We ran HSE on Fe2NdBaO5 (P4/mmm, no. 123) (remark: 4f levels left out) and found that its theoretical band gap Eg is 1.51 eV.
When C16H24CoN6O12 (P-1, no. 2) is calculated with r2SCAN+rVV10, the energy above hull (E_hull) is 147 meV atom⁻¹, the E_coh per atom is 4.74 eV per atom and the crystal density is 1.76 g cm⁻³.
We ran r2SCAN+rVV10 on Zr2Cs3Cl9 (P63/mmc, no. 194) and found that its avg. Bader vol. (Cs) is 36.4 Å³, its avg. Bader vol. (Zr) is 13.2 Å³ and its avg. Bader vol. (Cl) is 31.3 Å³.
We ran r²SCAN on NbTaTi3 (C2/m, no. 12) and found that its Ti–Nb nearest-neighbor distance is 2.76 Å, its closest Ti–Ti contact distance is 2.79 Å and its Ta–Nb nearest-neighbor distance is 2.80 Å.